Within DFT (r2SCAN), a slab model of the (110) surface of Y2NiZn (~10 Å thick) is found to have a density of states within about 0.2 eV of the Fermi energy of 0.755 states/eV per atom.
Within DFT (r2SCAN), V_Si⁰ in ZnSiO3 [Pnma] (cell size N_atoms = 40) (remark: doubtful: the moment doesn't fit the electron count, so bands are partly filled on this k-mesh) is found to have a cell spin magnetic moment of 3.736 μ_B and a largest local spin magnetic moment μ_spin of 0.234 μ_B.
VMo [Pm-3m] was studied in TM, where its density of states within about 0.4 eV of the Fermi energy equals 0.870 states/eV per atom.
Zr substituting for Cd in wurtzite CdS [P63mc] (1 in 18) was studied in AM05 (remark: doubtful: the moment doesn't fit the electron count, so bands are partly filled on this k-mesh), where its cell spin magnetic moment equals 1.747 μ_B and its largest local spin magnetic moment μ_spin equals 0.854 μ_B.
KSrCaBiO5 [Imm2] was studied in DFT (r2SCAN) (remark: doubtful), where its harmonic mean of the directional hole effective masses equals 2.384 m₀.
V_Rh⁰ in Zr4RhGa [I422] (cell size N_atoms = 24) was studied in r2SCAN+D3(BJ), where its density of states within about 0.4 eV of the Fermi energy equals 0.946 states/eV per atom.
Cr_B in Mg3BN3 [P63/mmc] (1 out of 8) was studied in PET-OMat-S (machine-learned potential), where its substitution energy equals 4.3 eV.
Within DFT (r2SCAN), VSiSb [P4/nmm] is found to have a cell volume per atom of 16 Å³ per atom.
A neutral La-on-Y antisite in LaYInGa [P4mm] (32-atom cell) was studied in DFT (PBEsol), where its density of states within about 0.4 eV of the Fermi energy equals 0.631 states/eV per atom.
Zn_Au (site 1 of 3) in Mg4YAu5 [P4/mmm] (1 out of 20) was studied in SOGGA11, where its density of states within about 0.4 eV of the Fermi energy equals 0.366 states/eV per atom.
Within hybrid DFT (HSE06), a (10-10) slab of Cd5ZnS2Se4 [P31m] (d_slab = 18.9 Å) is found to have a valence band maximum below the vacuum level of 6.4 eV.
Ge_Se⁰ (site 1 of 5) in ordered Sn0.6Ge0.4Se2 [P-3m1] (45-atom supercell, elemental reference states) was studied in hybrid DFT (HSE06) (remark: doubtful: it includes the strain energy of another functional's geometry), where its energy of formation equals 2.4 eV.
MnSn4Te4Se [I4] was studied in DFT (r2SCAN), where its formation energy from the elements equals -0.3 eV/atom.
Within hybrid DFT (HSE06), the (100) surface of InGaAs2 [P-4m2] (18.7 Å film) is found to have a surface energy σ of 0.6 J/m^2.
Within DFT (LDA), a (10-11) slab of CaZn2Sb2 [P-3m1] (d_slab = 13.6 Å) is found to have an electron affinity of 3.8 eV.
Pd substituting for Bi in Ba2BiTaO6 [R-3] (1 in 4) was studied in DFT (LDA) (remark: doubtful), where its cell spin magnetic moment equals 0.337 μ_B and its largest local spin magnetic moment μ_spin equals 0.232 μ_B.